{"compound": "hexagonal GeSb4Te7", "space_group": "P-3m1", "method": "r²SCAN", "e-ph coupling parameter for 0.05 excess electrons per atom using the r²SCAN functional": 1.27, "ω_log (r2SCAN, electron doping of 0.05 e/atom) [meV]": 6.3, "anisotropic T_c at a doping of 0.05 electrons per atom (r2SCAN) [K]": 7.9, "r2SCAN-calculated critical temperature for superconductivity at an electron doping level of 0.05 per atom [K]": 7.9}
{"compound": "MgAl2O4 spinel", "method": "r²SCAN", "e-ph coupling parameter for 0.05 excess electrons per atom using the r²SCAN functional": 0.322, "ω_log (r2SCAN, electron doping of 0.05 e/atom) [meV]": 45.4, "anisotropic T_c at a doping of 0.05 electrons per atom (r2SCAN) [K]": 0.4, "r2SCAN-calculated critical temperature for superconductivity at an electron doping level of 0.05 per atom [K]": 0.4}
{"compound": "orthorhombic SrHfO3", "space_group": "Pnma", "method": "r²SCAN", "e-ph coupling parameter for 0.05 excess electrons per atom using the r²SCAN functional": 0.385, "ω_log (r2SCAN, electron doping of 0.05 e/atom) [meV]": 21.9, "anisotropic T_c at a doping of 0.05 electrons per atom (r2SCAN) [K]": 0.8, "r2SCAN-calculated critical temperature for superconductivity at an electron doping level of 0.05 per atom [K]": 0.7}
{"compound": "SO2", "space_group": "Aea2", "method": "r²SCAN", "e-ph coupling parameter for 0.05 excess electrons per atom using the r²SCAN functional": 0.55, "ω_log (r2SCAN, electron doping of 0.05 e/atom) [meV]": 8.8, "anisotropic T_c at a doping of 0.05 electrons per atom (r2SCAN) [K]": 2.2, "r2SCAN-calculated critical temperature for superconductivity at an electron doping level of 0.05 per atom [K]": 1.6}
{"compound": "ZnAl2O4 spinel", "space_group": "Fd-3m", "method": "r²SCAN", "e-ph coupling parameter for 0.05 excess electrons per atom using the r²SCAN functional": 0.332, "ω_log (r2SCAN, electron doping of 0.05 e/atom) [meV]": 40.8, "anisotropic T_c at a doping of 0.05 electrons per atom (r2SCAN) [K]": 0.5, "r2SCAN-calculated critical temperature for superconductivity at an electron doping level of 0.05 per atom [K]": 0.5}
{"compound": "GaAlTe3", "space_group": "Cc", "method": "r²SCAN", "e-ph coupling parameter for 0.05 excess electrons per atom using the r²SCAN functional": 1.066, "ω_log (r2SCAN, electron doping of 0.05 e/atom) [meV]": 6.7, "anisotropic T_c at a doping of 0.05 electrons per atom (r2SCAN) [K]": 6.2, "r2SCAN-calculated critical temperature for superconductivity at an electron doping level of 0.05 per atom [K]": 6.0}